DFT results

We ran r2SCAN+SOC on monoclinic Hf1 Mg3 N6 Ti2 (C2/m, #12) (remark: doubtful: it includes the strain energy of another functional's geometry) and found that its ΔHf is -1.58 eV per atom. We ran r2SCAN on copper incorporated on the cobalt sublattice (14-fold site) in orthorhombic Al5 Co6 Ge1 (Cmmm, #65) (Cu doping level: 5.56%) and found that its N(E) within ~0.4 eV of EF is 0.373 states/eV per atom, its spin polarization ratio near the Fermi energy is 38.02 %, its total spin magnetic moment of the cell is 8.585 μ_B and its largest single-site spin moment (m_max) is 0.748 μ_B. We ran HSE12 on RbGeF2Cl (P21/m) and found that its calculated max. energy gap near EF is 5.028 eV and its calculated E_LUMO − E_HOMO is 5.028 eV. When the (100) surface of BaMgAuGa2 (Imm2) (8.9 Å film) is calculated with MVS, the work function is 3.52 eV. We ran HSEsol on monoclinic Hf2 S5 Ta1 Te1 (Cm, #8) and found that its N(E) within ~0.2 eV of EF is 0.261 states/eV per atom. When copper incorporated on the rhodium sublattice (site 2 of 3) in orthorhombic Ag1 As3 La2 Rh4 (C222, #21) (site fraction 1/12) is calculated with r2SCAN, the ΔE_sub is 1.16 eV. When the (010) surface of monoclinic Cd2 Hg1 Se2 Te1 (Cm, #8) (11.0 Å thin film) is calculated with r2SCAN+D3(BJ)-ATM, the γ_surf is 0.35 J m-2. We ran r2SCAN on Pd6Ga8Al (R-3) and found that its lattice constant a is 7.348 Å and its unit-cell edge length c is 15.51 Å. When the (101) surface of tetragonal Ag1 Rh2 Zn3 (P4/mmm, #123) (11.5 Å thin film) is calculated with PBEsol, the work function is 4.20 eV. When the (100) surface of TbRh2B2C (I4/mmm) (3.8 Å film) is calculated with HSE06, the magnetic moment is 1.00 μ_B/atom. When the (010) surface of orthorhombic F4 Ir1 (Fdd2, #43) (9.5 Å thin film) is calculated with HSE06, the calculated bandgap is 0.81 eV. We ran HSE06 on carbon incorporated on the nitrogen sublattice in orthorhombic Mo1 N1 Na5 O4 (Cmcm, #63) (site fraction 1/4) and found that its calculated max. energy gap near EF is 1.670 eV, its calculated E_LUMO − E_HOMO is 1.169 eV and its total spin magnetic moment of the cell is 1 μ_B. We ran HSE06 on titanium incorporated on the tantalum sublattice in cubic Al2 C1 Ta3 (P4_132, #213) (site fraction 1/12) and found that its calculated E_LUMO − E_HOMO is 0.000 eV. We ran PET-OMat-S (machine-learned potential) on a neutral aluminum-on-gallium antisite in tetragonal ordered SrGa0.5Al3.5 (P-4m2, #115) (40-atom host supercell, chemical potentials taken from the elemental phases) and found that its formation energy E_f is 0.19 eV. We ran PBEsol on magnesium incorporated on the zinc sublattice (6-fold site) in cubic N1 Ti3 Zn3 (Fd-3m, #227) (site fraction 1/12) and found that its N(E) within ~0.4 eV of EF is 0.728 states/eV per atom. When tetragonal Mo1 Ta1 W2 (P4mm, #99) is calculated with r2SCAN, the ΔHf is -0.11 eV per atom. We ran r2SCAN+D3(BJ) on monoclinic Pt2 Se5 Te1 Zr1 (Cm, #8) and found that its ΔHf is -0.71 eV per atom. When silicon incorporated on the indium sublattice (site 2 of 2) in triclinic In2 Te5 (P1, #1) (site fraction 1/8) is calculated with HSE06+D3(BJ), the calculated max. energy gap near EF is 0.823 eV and the calculated E_LUMO − E_HOMO is 0.000 eV. When indium incorporated on the silver sublattice in orthorhombic Ag2 O3 (Fdd2, #43) (site fraction 1/12) is calculated with DD-r2SCANH, the calculated max. energy gap near EF is 1.225 eV and the calculated E_LUMO − E_HOMO is 1.225 eV. When tantalum incorporated on the titanium sublattice in Ruddlesden-Popper Sr2TiO4 (site fraction 1/9) is calculated with PBEsol (remark: doubtful), the total spin magnetic moment of the cell is 0.097 μ_B and the largest single-site spin moment (m_max) is 0.009 μ_B. Experimentally, PtSn (P63/mmc) has a = 4.1, c = 5.432 Å (niggliite). We ran r2SCAN on NiAs-type PtSn (P63/mmc) and found that its lattice constant a is 4.142 Å and its unit-cell edge length c is 5.466 Å. When a neutral tantalum vacancy (site 2 of 2) in trigonal C3 Nb1 Ta1 V1 (P3m1, #156) (48-atom host supercell, chemical potentials taken from the elemental phases) is calculated with BEEF-vdW (remark: doubtful: it includes the strain energy of another functional's geometry), the formation energy E_f is 3.83 eV. We ran BLYP on tetragonal Mo5 Ti2 V1 (I4/mmm, #139) and found that its N(E) within ~0.4 eV of EF is 1.016 states/eV per atom. When Ni3Pd3C2 (C2) is calculated with AM05, the N(E) within ~0.4 eV of EF is 0.525 states/eV per atom.